Calculated properties

Formula & Space group & Case & Method & Remark & Result \\
\hline
F_i in a-Ga-Zn-O (Ga:Zn = 1:1) & - & mean over 4 sites with 3 Zn around the defect's anion, Fermi level at the conduction band minimum, against ½F2 & HSE06 & a learned potential made the glass; not checked against measurements & formation energy (charge -1) -3.67 eV \\
a-In-Zn-O (cation ratio In:Zn = 1:3) & - & Zn atom (neighbours O at 1.92, 1.95 and 2.03 Å; H at 1.75 Å; nearest metal Zn at 2.96 Å; 1.75 Å from the defect) at an O vacancy holding one H (charge +1; as H on metal; the missing O was bonded to 4 Zn; nearest metals Zn at 1.9 Å, Zn at 2.0 Å, Zn at 2.1 Å, Zn at 2.7 Å and Zn at 3.4 Å) & r²SCAN ΔSCF & not checked against measurements; a learned potential made the glass; without the cell's charged background, about 0.2 eV higher per unit of positive charge & core-level Zn 2p binding-energy shift (relative to its element's mean in the defect-free film) 0.49 eV \\
t-HfO$_{2}$:Ho (P42/nmc) with 6.25% Ho on the cation sublattice and 1.56% charge-compensating V_O on the O sublattice & - & stress-free, one quasi-random Hf30Ho2O63 cell & r²SCAN+rVV10 & - & mean Bader charge of Ho 2.22 e; mean Bader charge of Hf 2.74 e; mean Bader charge of O -1.37 e \\
Pd & Fm-3m & I trapped at a vacancy, vacancies in equilibrium, under 1 bar each of HI and H2, if no compound forms & PBEsol on rescaled r²SCAN geometries & not checked against measurements; run without spin, though r2SCAN would give the crystal moments & log10 of the solubility in I atoms per host atom (100 °C) -8.7; log10 of the solubility in I atoms per host atom (400 °C) -6.9; log10 of the solubility in I atoms per host atom (800 °C) -6.0 \\
Bi_6 cluster adsorbed on Pt(111) & - & lowest form found, unreacted with the surface & r²SCAN+rVV10 & this method missed its lab check; a larger cell may hold a lower, longer shape; the program warned about an electronic state & binding energy per atom against isolated adatoms (positive if bound) -0.59 eV; energy to detach one atom as an isolated adatom -1.20 eV; binding energy per atom against free atoms (positive if bound) 4.03 eV; energy to split into adsorbed clusters of 4 and 2 atoms -1.65 eV; energy to split into adsorbed clusters of 3 and 3 atoms -1.41 eV \\
interstitial H near the interface of amorphous Al2O3 on amorphous Si3N4 & - & 2.4 Å into the amorphous Si3N4 from interface 2, bonded to 1 N at charge +1, bonded to 1 Si at charge -1 & HISS & one site in one model; a metastable level in HSE06; not converged with the cell's size; the same calculation in HSE06 missed its lab check & transition level above valence band of amorphous Si3N4 (0/-1) 1.03 eV \\
α-cristobalite SiO2(101) with 4.9 single silanols per nm² & - & O atom (in C4H12NO3Si; bonded to 2 O) of the adsorbed product of the step O-SiH2(NEt2)* + O3 → O-SiH(NEt2)(OOOH)* (earlier: SiH2(NEt2)2 binds at O-H and loses NEt2 as HNEt2), coverage 0.61 per nm² & r²SCAN+rVV10 & the product may have lower forms & shortest bond length O-O 1.40 Å; longest bond length O-O 1.48 Å; height above the adsorbate-free surface's top heavy atom 1.6 Å \\
interstitial O near the interface of SiO2 on Si0.75Ge0.25(001) strained to Si & - & 3.7 Å into the amorphous SiO2 from interface 2, bonded to 1 O + 1 Si at charge 0, bonded to 2 Si at charge -2 & HISS & one site in one model; the defect moves or rebonds away from this site; its depth differs with its charge; the same calculation in HSE06 missed its lab check & transition level above valence band of Si0.75Ge0.25 (-1/-2) 0.89 eV \\
interstitial H in amorphous In-Sn-Zn oxide (In:Sn:Zn = 4:1:1) & - & 150-atom sample no. 4 & HSE06 + transition-state theory with r²SCAN prefactors & a learned potential made the glass; the activation energy is too high, to judge by measurements on In-Ga-Zn oxides & log10 of the defect's diffusivity in cm²/s (charge +1, at 100 °C) -17.2; log10 of the defect's diffusivity in cm²/s (charge +1, at 200 °C) -13.8; log10 of the defect's diffusivity in cm²/s (charge +1, at 300 °C) -11.6; log10 of the defect's diffusivity in cm²/s (charge +1, at 400 °C) -10.1 \\
rhodium interstitial in amorphous La$_{2}$Si$_{2}$O$_{7}$ & - & charge 0, mean over cells' lowest sites & PBEsol on r²SCAN geometries & not checked against measurements; a learned potential made the glass & solution energy (against bulk Rh) 2.59 eV; solution energy (against a free Rh atom) -4.09 eV \\
monoclinic gallium(III) oxide & - & nearest-neighbor N$_{\mathrm{O}}$–Sn$_{\mathrm{Ga}}$ pair, in its lowest form at each charge & HSE06 & the supercell may bias an open shell's anisotropy; not checked against measurements & lowest principal value of the elastic dipole (positive if it expands the crystal) (charge +1, Fermi level at the valence band top) 6.4 eV; middle principal value of the elastic dipole (positive if it expands the crystal) (charge +1, Fermi level at the valence band top) 9.6 eV; highest principal value of the elastic dipole (positive if it expands the crystal) (charge +1, Fermi level at the valence band top) 11.9 eV \\
saddle point for the gas-phase SiHCl(CH$_{3}$)$_{2}$ + H$_{2}$ → SiH$_{2}$ClCH$_{3}$ + CH$_{4}$ protonolysis reaction & - & singlet path & ωB97X-D3(BJ) & - & H-C distance (forming bond) 1.31 Å; H-C Mayer bond order (forming bond) 0.41 \\